- LiMoOsAl (space group F-43m): MS-PBEl (remark: doubtful: it includes the strain energy of another functional's geometry) formation energy per atom -0.28 eV/atom
- NdCuGa3 (space group I4mm): SOGGA (remark: doubtful: it includes the strain energy of another functional's geometry) formation energy per atom -0.54 eV/atom